DFT results

compound & system & theory & remark & result \\
\hline
gaseous Hf(MeCp)Me & name: methyl(methylcyclopentadienyl)hafnium & ωB97M-V//ωB97X-D3(BJ) & spin-contaminated & Hf(5d) character of the hole left by vertical ionisation 52 %; Hf(6s) character of the hole left by vertical ionisation 42 %; root-mean-square radius of the orbital emptied on vertical ionisation 1.8 Å \\
reactant-side complex (gas-phase ligand exchange, MoOCl$_{3}$ + SiH$_{2}$I$_{2}$ → MoOCl$_{2}$I + SiH$_{2}$ClI) & doublet & r2SCAN-D4//ωB97X-D3(BJ) & not checked against measurements & H$_{rel}$ (298 K, separated reactants as zero) -26.9 kJ/mol \\
amorphous oxide of Ga and Zn in the atomic ratio 2:1 & H atom (neighbours Ga at 1.58 Å (which has 3 O), Ga at 1.94 Å (4 O); nearest O at 2.46 and 2.49 Å; H at 2.20 Å) at an O vacancy holding two H (charge 0; as two H on metals; the missing O was bonded to 3 Ga; nearest metals Ga at 1.9 Å, Ga at 2.0 Å, Ga at 2.4 Å, Ga at 3.3 Å and Ga at 3.4 Å) & r2SCAN meta-GGA & such values missed their lab check, which had only other elements; a learned potential made the glass & ²H quadrupole coupling constant C_Q 0.096 MHz; electric-field-gradient (EFG) asymmetry η 0.04 \\
F⁻-induced Si–Ge bond scission in the SiGe model cluster SiH$_{3}$-GeH$_{3}$ in water & 3 further explicit waters, etchant at 1 mol/L, associative path & ωB97M-V/SMD//B3LYP-D4 & this method missed its lab check; no saddle was found, so a constrained structure stands in for it; in ωB97M-V/SMD it lies below a neighboring minimum, so is no barrier from that side & free energy of the second transition state (Si–Ge bond breaking) relative to the isolated reactants at 25 °C 57.4 kJ/mol \\
TiN(001)/m-HfO$_{2}$(010)/TiN(001) stack with an interstitial O & 2.1 Å from the electrode's outer plane at interface 2, 9.4×10¹³ per cm² & r2SCAN meta-GGA & one site in one model; the defect moves or rebonds away from this site; includes another atom's leaving its site; not checked against measurements & formation energy with the electron reservoir at the electrode Fermi level and O$_{2}$ molecules as the atomic reservoir -5.87 eV \\
lithium–iridium neutral-atom pair in isolation & lowest electronic state found, positive if the Ir end is positive & scalar-relativistic r2SCAN & - & dipole moment function μ(R) at R = 0.9 Å 1.55 D; dipole moment function μ(R) at R = 1 Å 1.18 D; dipole moment function μ(R) at R = 1.1 Å 0.78 D; dipole moment function μ(R) at R = 1.2 Å 0.35 D; dipole moment function μ(R) at R = 1.3 Å -2.50 D; dipole moment function μ(R) at R = 1.4 Å -2.57 D \\
clean NiO(100) surface & reaction Ni* + SiF4(g) → [1 Si in Ni's place, with 2 F adsorbed]* + NiF2(g) at a top Ni atom (originally bonded to 5 O), 1.38 nm² cell & r2SCAN+rVV10 & not checked against measurements & calculated reaction energy of the conversion reaction 3.23 eV \\
monoclinic HfO$_{2}$($\bar{1}$11) hydroxylated to 2.3 bridged and 2.3 terminal OH groups/nm² & surface O atom (bonded to 2 Hf, and to Hf of the adsorbate; 0.6 Å below the adsorbate-free surface's top heavy atom) beside the adsorbed product of the step (O)2HfCl2* + H2O → (O)2HfCl(OH)* + HCl (earlier: HfCl4 binds at O-H and loses Cl as HCl, then the grafted group loses Cl as HCl to another O-H), coverage 0.76 per nm² & PBEsol ΔSCF on r2SCAN+rVV10 geometries & its lab check passed, but had no case like this; the product may have lower forms & O 1s XPS binding energy referred to the vacuum level of the surface before adsorption and calibrated to a single measured peak 535.79 eV; O 1s binding energy shift relative to the substrate peak 0.44 eV \\
interstitial H near the interface of amorphous Al2O3 on amorphous InGaZnO4 & 2.1 Å into the amorphous InGaZnO4 from interface 1, bonded to 1 O at charge +1, bonded to 1 Zn at charge -1 & HSE06 hybrid DFT & one site in one model; a metastable level; this method missed its lab check & 0/-1 CTL referenced to the VBM of amorphous InGaZnO$_{4}$ 1.73 eV; thermodynamic transition level (0/-1), energy below the conduction band minimum of amorphous InGaZnO$_{4}$ 0.90 eV; 0/-1 CTL referenced to the VBM of amorphous Al$_{2}$O$_{3}$ 1.32 eV; thermodynamic transition level (0/-1), energy below the conduction band minimum of amorphous Al$_{2}$O$_{3}$ 4.12 eV \\
Ir single atom on pristine 1H-phase MoTe$_{2}$ monolayer, free-standing & where it lands & r2SCAN+rVV10 & - & Bader effective charge of Ir, positive for electron loss -0.51 e; Hirshfeld magnetic moment of Ir 0.47 μB; total magnetic moment 1 μB; shortest Ir–Te distance d$_{min}$ 2.48 Å; shortest Ir–Mo distance d$_{min}$ 2.79 Å \\
the (411) twin boundary in rutile TiO2 & - & r2SCAN meta-GGA & from thin grains and few k-points, so it can be tenths of an eV off; the two grains' band edges are offset, which narrows the gap; may depend on the cell's size; a lower structure may exist; the boundary is a wide layer & E$_{HO}$ − E$_{VBM}$(bulk) -0.24 eV; lowest unoccupied level relative to the bulk conduction band minimum 0.13 eV \\
low-density amorphous InGaZnO$_{4}$ (5.53 g/cm³) & O atom (neighbours Zn at 1.90 Å (which has 4 O), Ga at 1.95 Å (5 O), Zn at 1.98 Å (4 O), In at 2.32 Å (6 O)), defect-free, quenched sample 1 & r2SCAN ΔSCF & not checked against measurements; a learned potential made the glass & O 1s binding energy relative to the average for oxygen in the defect-free film 0.38 eV \\